crystal & symmetry & case & method & remark & result \\
\hline
tetragonal BaTiO3 & P4mm, no. 99 & As_i center & DD-RSH-CAM & the perfect host is probably unstable at 0 K; this charge state isn't settled & nearest-neighbour As–O distance, charge state +5 1.71 Å; nearest-neighbour As–O distance, charge state +4 1.78 Å; nearest-neighbour As–O distance, charge state +3 1.87 Å; nearest-neighbour As–O distance, charge state -1 1.75 Å \\
cuprite Cu2O & - & As_Cu center & DD-RSH-CAM & this charge state isn't settled & nearest-neighbour As–O distance, charge state +1 2.12 Å; magnitude of the As displacement from its lattice site for defect charge +1 0.02 Å; nearest-neighbour As–O distance, charge state 0 2.12 Å; magnitude of the As displacement from its lattice site for defect charge 0 0.00 Å \\